Simulation summary

cobalt lithium silicide (Co2LiSi) (Fm-3m, #225) (at the lattice parameters of Co2FeSi) was studied in vdW-DF, where its DOS within ~0.2 eV of EF equals 0.714 states/eV per atom, its mean Fermi velocity ⟨vF⟩ equals 3.310 10⁵ m/s and its largest local magnetic moment (spin contribution) equals 0.000 μB.
intermetallic MnNi4 (I4/m, #87) was studied in r2SCAN meta-GGA, where its DOS within ~0.2 eV of EF equals 0.795 states/eV per atom, its near-EF spin polarization equals -59.50 %, its largest local magnetic moment (spin contribution) equals 3.648 μB and its orbital moment m_orb of the most strongly magnetic element equals 0.010 μB. In the lab, Ni0.8Mn0.2 (alloy) shows an ordered moment of 0.98 μB (for Mn, 96 K, in 20 kOe field, neutron diffuse scattering).